Compound & Space group & Case & Method & Remark & Result \\
\hline
Ta2RhCo & P4/mmm & - & DFT-r2SCAN & - & product of resistivity and electron mean free path along the c direction 9.099 10⁻¹⁶ Ω m² \\
Ca3Al2As4 & C2/c & biaxial ε_∥ = +2.4%, (010) plane & DFT-r2SCAN & without LO-TO splitting & highest-frequency Γ mode without LO–TO splitting 357 cm-1 \\
LaCu2BiO2Se2 & P4mm & - & AM05 & - & isotropic shear modulus μ (Hill approximation) 33.29 GPa; Hill Young's modulus E_H 88.02 GPa; elastic constant C11 161.1 GPa; elastic constant C12 54.39 GPa; elastic constant C13 58.48 GPa \\
ordered Cd0.875Hg0.125S & P3m1 & - & PET-MAD-S 1.6 (machine-learned potential) & - & softest optical mode frequency at q = 0 (negative if unstable) 16.58 cm-1; κ_l,avg (300 K) 3.517 W/m·K; phonon thermal conductivity perpendicular to the c-axis at 300 K 4.234 W/m·K; c-axis κ_lat at 300 K 2.081 W/m·K; lattice thermal conductivity (κ_xx + κ_yy + κ_zz)/3 at 300 K with one isotope per element 3.615 W/m·K \\
Ba2SrAg & P4mm & - & DFT-HSE06 & - & bulk modulus K 13 GPa \\
SrAu2Sn2 & I4/mmm & lattice fixed to that of SrAu2Al2 & DFT-PBEsol & - & calculated energy gap 0.00 eV \\
Cd2Zn3S4Te & R3m & - & DFT-PBEsol & - & elastic constant C44 12.56 GPa; Poisson's ratio (Hill) 0.360; longitudinal wave speed c_L in a polycrystal 4.215 km/s; isotropic aggregate V_S 1.972 km/s; Debye temperature from elastic wave velocities 232.9 K \\
TiV2S3Se3 & P3m1 & - & HSE06+D3(BJ) & - & calculated energy gap 0.00 eV \\
BeAg2I4 & I-42m & - & DFT-r2SCAN & - & mean high-frequency relative permittivity 4.168; n_∞ (orientational average) 2.042; refractive index difference n_e − n_o 0.008 \\
TiRh3 & Pm-3m & uniaxial [111] strain of +1.5% & DFT-HSE06 & - & softest optical mode frequency at q = 0 (negative if unstable) 159.4 cm-1 \\
Pb4CGe3 & Amm2 & - & DFT-PBEsol & without LO-TO splitting & highest-frequency Γ mode without LO–TO splitting 725 cm-1 \\
Y3CuO6 & P2/m & - & DFT-r2SCAN & doubtful: two programs disagree under PBEsol & calculated energy gap 1.10 eV \\
Al4N2PAs & P3m1 & lattice fixed to that of Ga4N2PAs & DFT-PBEsol & - & softest optical mode frequency at q = 0 (negative if unstable) 64.40 cm-1 \\
ordered In0.5Al0.5P0.25Sb0.75 & P3m1 & - & PET-MAD-S 1.6 (machine-learned potential) & - & softest optical mode frequency at q = 0 (negative if unstable) 31.84 cm-1 \\
Tl2BaSn2Te4 & C2/m & uniaxial [010] strain of -1.5% & DFT-r2SCAN & - & cell volume per atom 36.9 A^3/atom \\
BaCdAu2Ga & I-4m2 & - & DFT-PBEsol & - & room-temperature resistivity 32.5 μΩ cm \\